Crystal	Space group	Case	Functional	Remark	Result
cesium beryllium arsenide (CsBe4As3)	P4/mmm	-	r2SCAN	-	atomic volume 18.9 Å³ per atom
Bi4S4Si3Sn	P1	-	M06-HF	doubtful: the step to a band edge, which was taken from another method's bands, may not hold here	calculated E_g 4.65 eV
strontium aluminum zirconium oxide (SrAl2ZrO6)	R32	-	r2SCAN	doubtful	hole effective mass (harmonic mean over directions) 1.744 m₀
Y2Hf2Ir3	R-3m	-	SevenNet-0 (machine-learned potential)	doubtful: it relaxed to a cell whose proportions differ from the given one's by over 8%	shear modulus (VRH average) 24.38 GPa; isotropic Young's modulus in the Voigt–Reuss–Hill (VRH) scheme 66.35 GPa; C11 118.9 GPa; C12 78.98 GPa; C13 60.98 GPa; C33 90.82 GPa
Br12OsTe2	C2/m	-	r2SCAN+rVV10	-	atomic volume 32.5 Å³ per atom
Zr-Ga-Al compound Zr3Ga3Al2	Pmmm	-	r2SCAN	-	atomic volume 18.1 Å³ per atom
manganese cobalt gold antimonide (Mn2CoAuSb2)	P-4m2	-	PBEsol+DMFT	-	calculated E_g 0.00 eV
zirconium tin carbide	P63/mmc	in the unit cell of Zr2GeC	PBEsol	-	bulk modulus B_0 208 GPa
plutonium	Fddd	ε_biax = +3.6% in the (010) plane	TASK	-	density of states N(E) averaged over approximately E_F ± 0.2 eV 2.011 states/eV per atom; mean carrier speed at the Fermi energy 2.535 10⁵ m/s
Bi3SSbTe5	R3m	-	MGGAC	-	calculated E_g^dir 0.923 eV
GeMnTe4	C2/m	-	HSE06	-	calculated E_g 0.00 eV
rock-salt yttrium monoxide	-	-	PET-OMat-S (machine-learned potential)	-	longitudinal sound velocity v_l (polycrystalline) 6.129 km/s; transverse wave speed c_T in a polycrystalline solid 3.651 km/s; θ_D^el 500.1 K